First-principles data

When MgHgS2 (Pmc21) is calculated with r²SCAN, the elastic constant (C44) is 15.4 GPa, the elastic constant (C55) is 14.5 GPa and the elastic constant (C66) is 16.3 GPa. We ran r2SCAN+rVV10 and r2SCAN on YAgBi2S5 (yttrium silver bismuth sulfide) (Cmc2_1) and found that its elastic constant (C44) is 20.0 GPa, its elastic constant (C55) is 3.8 GPa and its elastic constant (C66) is 9.0 GPa. We ran r2SCAN+rVV10 and r2SCAN on Bi4Te5S (Cm) and found that its elastic constant (C11) is 31.5 GPa, its elastic constant (C12) is 15.5 GPa, its elastic constant (C13) is 19.6 GPa, its elastic constant (C22) is 72.3 GPa, its elastic constant (C23) is 22.3 GPa and its elastic constant (C33) is 65.0 GPa. When Ag2ZnSiO4 (Pc) is calculated with r²SCAN, the elastic constant (C46) is -1.5 GPa. When CdIn4P4Se (R3m) is calculated with r2SCAN+rVV10 and r2SCAN, the elastic constant (C11) is 113 GPa, the elastic constant (C12) is 46.8 GPa, the elastic constant (C13) is 40.5 GPa, the elastic constant (C33) is 123 GPa, the elastic constant (C44) is 24.2 GPa and the elastic constant (C14) is -9.7 GPa. We ran r2SCAN+rVV10 and r2SCAN on Ge2P2S6 (Pc) and found that its elastic constant (C11) is 61.5 GPa, its elastic constant (C12) is 10.1 GPa, its elastic constant (C13) is 6.9 GPa, its elastic constant (C22) is 29.1 GPa, its elastic constant (C23) is 13.7 GPa and its elastic constant (C33) is 26.6 GPa. We ran r2SCAN+rVV10 and r2SCAN on La6MgGe2Se14 (P3) and found that its elastic constant (C11) is 93.8 GPa, its elastic constant (C12) is 34.7 GPa, its elastic constant (C13) is 42.4 GPa, its elastic constant (C33) is 89.6 GPa, its elastic constant (C44) is 34.0 GPa and its elastic constant (C14) is -1.4 GPa. We ran PBEsol+U on BaMnF4 (barium manganese fluoride) (Cmc2_1) and found that its elastic constant (C11) is 140 GPa, its elastic constant (C12) is 37.6 GPa, its elastic constant (C13) is 57.8 GPa, its elastic constant (C22) is 67.5 GPa, its elastic constant (C23) is 39.7 GPa and its elastic constant (C33) is 67.2 GPa. When Y2AgBiO6 (yttrium silver bismuth oxide) (R3) is calculated with r²SCAN, the elastic constant (C15) is 2.6 GPa. When In2AlAsSe3 (Cm) is calculated with r2SCAN+rVV10 and r2SCAN, the elastic constant (C46) is 5.7 GPa. We ran r²SCAN on MgBeS2 (magnesium beryllium sulfide) (Cm) and found that its elastic constant (C46) is 10.1 GPa. We ran r2SCAN+rVV10 and r2SCAN on AgMgInSe3 (Cm) and found that its elastic constant (C11) is 81.2 GPa, its elastic constant (C12) is 37.0 GPa, its elastic constant (C13) is 42.0 GPa, its elastic constant (C22) is 75.0 GPa, its elastic constant (C23) is 43.5 GPa and its elastic constant (C33) is 68.1 GPa. We ran r2SCAN+U and HSE06 on Sr3Co2O5Cl2 (Imm2) and found that its elastic constant (C11) is 163 GPa, its elastic constant (C12) is 42.4 GPa, its elastic constant (C13) is 82.3 GPa, its elastic constant (C22) is 69.1 GPa, its elastic constant (C23) is 44.1 GPa and its elastic constant (C33) is 149 GPa. When YCuSnS3 (yttrium copper tin sulfide) (Ama2) is calculated with r²SCAN, the elastic constant (C44) is 28.2 GPa, the elastic constant (C55) is 28.4 GPa and the elastic constant (C66) is 9.8 GPa. When Al3Sn(BO3)4 (R32) is calculated with r2SCAN and HSE06, the elastic constant (C11) is 436 GPa, the elastic constant (C12) is 181 GPa, the elastic constant (C13) is 95.3 GPa, the elastic constant (C33) is 266 GPa, the elastic constant (C44) is 77.8 GPa and the elastic constant (C14) is 17.0 GPa. When Mg2ZnTe3 (magnesium zinc telluride) (Cc) is calculated with r2SCAN+rVV10 and r2SCAN, the elastic constant (C44) is 14.4 GPa, the elastic constant (C55) is 13.8 GPa, the elastic constant (C66) is 18.0 GPa, the elastic constant (C15) is 6.3 GPa, the elastic constant (C25) is -5.6 GPa and the elastic constant (C35) is -0.1 GPa.